{"compound": "Si0.7Ca0.3OxNy glass (N/(N+O) = 0.34)", "method": "r²SCAN with HSE06's shift", "remark": "a learned potential made the glass", "computed Tauc optical gap [eV]": 5.58, "n(633 nm)": 1.746}
{"compound": "amorphous Ge40Se52S8", "method": "r²SCAN", "remark": "a learned potential made the glass", "static relative permittivity ε_r": 13.0}
{"compound": "Al0.59Sc0.41O1.5 glass", "method": "r²SCAN with HSE06's shift", "remark": "a learned potential made the glass", "computed Tauc optical gap [eV]": 5.75, "n(633 nm)": 1.861}
{"compound": "amorphous Si60La24Al16 oxynitride with 59% N", "method": "r²SCAN", "remark": "a learned potential made the glass", "static relative permittivity ε_r": 12.9}
{"compound": "S36Si34Ge30 glass", "method": "r²SCAN with HSE06's shift", "remark": "a learned potential made the glass; this method failed a lab check: Tauc gap, between like materials", "computed Tauc optical gap [eV]": 1.25}
{"compound": "Se52Ge21Te21Si6 glass", "method": "r²SCAN+rVV10", "remark": "a learned potential made the glass", "mass density (ρ) [g/cm³]": 4.333, "Young modulus [GPa]": 15.0, "mean coordination number ⟨r⟩": 2.55, "average bond distance [Å]": 2.436, "formation energy relative to the pure elements [eV atom⁻¹]": -0.161}
{"compound": "Zr0.79Hf0.21O2 glass", "method": "r²SCAN with HSE06's shift", "remark": "a learned potential made the glass", "computed Tauc optical gap [eV]": 5.06, "n(633 nm)": 2.178}
{"compound": "amorphous La50Nb50 oxide", "method": "r²SCAN+rVV10", "remark": "a learned potential made the glass", "mass density (ρ) [g/cm³]": 5.486, "Young modulus [GPa]": 72.9, "average cation coordination number": 6.54, "average bond distance [Å]": 2.274, "formation energy relative to the pure elements [eV atom⁻¹]": -3.35}
{"compound": "B0.53Si0.47OxNy glass (N/(N+O) = 0.32)", "method": "r²SCAN+rVV10", "remark": "a learned potential made the glass", "mass density (ρ) [g/cm³]": 2.126, "Young modulus [GPa]": 69.3, "average cation coordination number": 3.41, "average bond distance [Å]": 1.547, "formation energy relative to the pure elements [eV atom⁻¹]": -2.08}
{"compound": "SiO2-Y2O3-HfO2 glass (34.9 mol% HfO2 and 20.5 mol% Y2O3, balance SiO2)", "method": "r²SCAN+rVV10", "remark": "a learned potential made the glass", "mass density (ρ) [g/cm³]": 5.357, "Young modulus [GPa]": 92.2, "average cation coordination number": 5.41, "average bond distance [Å]": 2.054, "formation energy relative to the pure elements [eV atom⁻¹]": -3.48}
{"compound": "amorphous Sn55Ga36Ge9 oxide", "method": "r²SCAN+rVV10", "remark": "a learned potential made the glass", "mass density (ρ) [g/cm³]": 6.069, "Young modulus [GPa]": 123, "average cation coordination number": 5.44, "average bond distance [Å]": 2.000, "formation energy relative to the pure elements [eV atom⁻¹]": -1.82}
{"compound": "Sn0.45In0.42Zn0.13O1.66 glass", "method": "r²SCAN+rVV10", "remark": "a learned potential made the glass", "mass density (ρ) [g/cm³]": 6.688, "Young modulus [GPa]": 112, "average cation coordination number": 5.61, "average bond distance [Å]": 2.098, "formation energy relative to the pure elements [eV atom⁻¹]": -1.76}
{"compound": "Hf0.67Si0.23La0.1OxNy glass (N/(N+O) = 0.19)", "method": "r²SCAN+rVV10", "remark": "a learned potential made the glass", "mass density (ρ) [g/cm³]": 7.736, "Young modulus [GPa]": 123, "average cation coordination number": 5.73, "average bond distance [Å]": 2.100, "formation energy relative to the pure elements [eV atom⁻¹]": -3.15}
{"compound": "SnO2-ZnO-In2O3-HfO2 glass (28.6 mol% ZnO, 12.1 mol% HfO2 and 9.9 mol% In2O3, balance SnO2)", "method": "r²SCAN with HSE06's shift", "remark": "a learned potential made the glass", "computed Tauc optical gap [eV]": 2.49, "n(633 nm)": 2.072}
{"compound": "amorphous In75Si25 oxide", "method": "r²SCAN", "remark": "a learned potential made the glass", "static relative permittivity ε_r": 12.3}
{"compound": "In0.2Ge0.2Te0.6 glass", "method": "r²SCAN with HSE06's shift", "remark": "a learned potential made the glass; this method failed a lab check: Tauc gap, between like materials", "computed Tauc optical gap [eV]": 0.630}
{"compound": "amorphous Ge40In17Te43", "method": "r²SCAN with HSE06's shift", "remark": "a learned potential made the glass", "n(1550 nm)": 4.828}
{"compound": "amorphous Ge36Ga9Te35Se20", "method": "r²SCAN with HSE06's shift", "remark": "a learned potential made the glass", "n(1550 nm)": 3.892}
{"compound": "Hf0.7Ti0.3O2 glass", "method": "r²SCAN+rVV10", "remark": "a learned potential made the glass", "mass density (ρ) [g/cm³]": 7.765, "Young modulus [GPa]": 131, "average cation coordination number": 6.09, "average bond distance [Å]": 2.058, "formation energy relative to the pure elements [eV atom⁻¹]": -3.59}
{"compound": "Si0.2Te0.2Se0.6 glass", "method": "a learned potential", "mass density (ρ) [g/cm³]": 3.881, "number of atoms per unit volume [atoms/nm³]": 29.77, "average coordination": 2.426}
{"compound": "La2O3-doped TiO2 glass (24.2 mol% La2O3)", "method": "r²SCAN", "remark": "a learned potential made the glass", "static relative permittivity ε_r": 27.0}
{"compound": "amorphous Zr42Ti35Ta23 oxide", "method": "r²SCAN", "remark": "a learned potential made the glass", "static relative permittivity ε_r": 24.0}
{"compound": "HfO2-Ta2O5-TiO2-La2O3 glass (31.8 mol% TiO2, 17.9 mol% Ta2O5 and 14.6 mol% La2O3, balance HfO2)", "method": "r²SCAN", "remark": "a learned potential made the glass", "static relative permittivity ε_r": 21.1}
{"compound": "amorphous Zr62Ta38 oxide", "method": "r²SCAN with HSE06's shift", "remark": "a learned potential made the glass", "computed Tauc optical gap [eV]": 4.76, "n(633 nm)": 2.187}